Calculated properties

Crystal; Case; Theory; Remark; Q_Bader of Mo (ground state) [e]; Bader charge of Mo with the core hole (hole charge included) [e]
Mo(110)-(2×1)-O (θ = 1/2, 3-fold hollow sites); "surface Mo atom (bonded to 2 O and 10 Mo, and to N of the adsorbate; 1.0 Å below the adsorbate-free surface's top heavy atom) beside reacted HfCp(NMe2)3 (split into C9H17HfN2 (on Mo and O) and C2H6N (on Mo)), coverage 0.89 per nm²"; r²SCAN on r²SCAN+rVV10 geometries; other products may be lower; 0.81; 0.35